Calculated properties

We ran r²SCAN on phosphorus incorporated on the nitrogen sublattice paired with lithium at an interstitial site (P_{N}–Li_{i}) in wurtzite GaN (in its lowest form at each charge) (remark: not checked against measurements) and found that its lowest principal elastic dipole moment at charge +1 and E_F = E_v (positive sign: defect expands the lattice) is 22.2 eV, its intermediate principal value of the elastic dipole tensor (positive = expansive) for charge state +1, Fermi level at the VBM is 24.0 eV and its maximum principal elastic dipole, charge +1, E_F − E_VBM = 0 (positive for expansion) is 24.8 eV.
When chlorine incorporated on the carbon sublattice paired with gallium incorporated on the silicon sublattice (ClC–GaSi) in 4H-SiC (in its lowest form at each charge) is calculated with DD-r²SCAN (remark: not checked against measurements), the lowest principal elastic dipole moment at charge +1 and E_F = E_v (positive sign: defect expands the lattice) is 14.5 eV, the intermediate principal value of the elastic dipole tensor (positive = expansive) for charge state +1, Fermi level at the VBM is 23.5 eV and the maximum principal elastic dipole, charge +1, E_F − E_VBM = 0 (positive for expansion) is 26.2 eV.
We ran DD-r²SCAN on Hf on Ga's site next to Li on Ga's site in beta-Ga2O3 (space group C2/m) (in its lowest form at each charge) (remark: not checked against measurements) and found that its lowest principal elastic dipole moment at charge -1 and E_F = E_v (positive sign: defect expands the lattice) is 12.0 eV, its intermediate principal value of the elastic dipole tensor (positive = expansive) for charge state -1, Fermi level at the VBM is 12.6 eV and its maximum principal elastic dipole, charge -1, E_F − E_VBM = 0 (positive for expansion) is 14.0 eV.
We ran r²SCAN on a substitutional gold dopant paired with a substitutional tin dopant (AuSi–SnSi) in Si-I (in its lowest form at each charge) (remark: the spin is unsure) and found that its lowest eigenvalue of the elastic dipole tensor in charge state 0 (positive for lattice expansion) is -0.2 eV, its middle principal value of the elastic dipole tensor P_ij at q = 0 (positive = expands the crystal) is 8.7 eV and its largest principal value of the elastic dipole tensor in charge state 0 (positive for lattice expansion) is 16.7 eV.